Computed values

* hexagonal AlTi3Zr2 (P-62c, No. 190), neutral Ti-on-Zr antisite (Ti(Zr)), 36-atom host supercell, chemical potentials taken from the elemental phases: PBEsol ΔE_f 0.1 eV
* Li5AlS4 (P21/m), neutral Al interstitial, 40-atom cell, from the pure elements: PBEsol+D3 (remark: doubtful: it includes the strain energy of another functional's geometry) ΔE_f 4.0 eV
* tetragonal Pd9MnNb2 (P4/mmm, No. 123), neutral Nb-on-Pd antisite (Nb(Pd)) (site 4 of 4), 24-atom host supercell, chemical potentials taken from the elemental phases: r2SCAN ΔE_f 1.2 eV
* cubic V4ZrHf (F-43m, No. 216), neutral vacancy on the Hf sublattice (v(Hf)), 24-atom host supercell, chemical potentials taken from the elemental phases: PBEsol ΔE_f 3.5 eV